First-principles data

Crystal & System & Method & Remark & Energy of the transition state less that on the clean surface, both relative to the gas [eV] \\
\hline
reaction MoCp(CO)2(NO)* → Mo(CO)2(NO)* + (Cp)* on Mo(321) precovered with 10.8 NH per nm² & 1.67 nm² cell & RPBE//rev-vdW-DF2 & the barrier may be far too high, as the path may not begin at the reactant's lowest pose; only an estimate, as no saddle converged; it binds differently on the clean surface; the clean surface's value is doubtful & 4.96 \\
reaction Ir(MeCp)(cod)* → Ir(cyclo[C(CH2)CHCHCHCH])(cod)* + H* on Ir(211) precovered with 7.7 O per nm² & 1.82 nm² cell, cod: 1,5-cyclooctadiene & rev-vdW-DF2 & this method missed its lab check on clean surfaces' barriers; it binds differently on the clean surface & 2.58 \\
reaction Me-amd* → CH3NC(CH3)NCH2* + H* on Ru(10-15) precovered with 23.6 B per nm² & 1.35 nm² cell, Me-amd: N,N'-dimethylacetamidinate & optB88-vdW//rev-vdW-DF2 & the same calculation in rev-vdW-DF2 missed its lab check on clean surfaces' barriers; the barrier may be far too high, as the path may not begin at the reactant's lowest pose; the surface itself rearranges; the search may have missed a lower arrangement of the layer; the barrier may be too low, as DFT didn't follow the whole path & -0.12 \\
elementary step H$_2$* → 2 H* on the Si-terminated (111) surface of CoSi$_2$ bearing 9.9 preadsorbed Cl per nm² & 1.12 nm² cell & RPBE//rev-vdW-DF2 & the layer has a lower arrangement that the search missed; the barrier may be too high, as the path starts above the reactants' lowest state; the surface itself rearranges; counts from the reactant's rearranged layer; the top may be too high, as its layer is in a higher form than the reactant's; may include a further rebuilding of the surface; DFT didn't follow the whole path; the clean surface's value is doubtful & 1.40 \\
reaction Rh(C2H4)2(acac)* → Rh(C2H4)2* + acac* on Rh(211) precovered with 5.6 Al per nm² & 1.78 nm² cell, acac: acetylacetonate & RPBE//rev-vdW-DF2 & it binds differently on the clean surface & -0.38 \\
the reaction CoCp2* → Co(cyclo[CCHCHCHCH])(Cp)* + H* on Co/Si-terminated CoSi(100) precovered with 1.9 (Cp) per nm² & 1.56 nm² cell & r2SCAN+rVV10//rev-vdW-DF2 & the same calculation in rev-vdW-DF2 missed its lab check on clean surfaces' barriers; the slab's lower magnetic state isn't used & 0.04 \\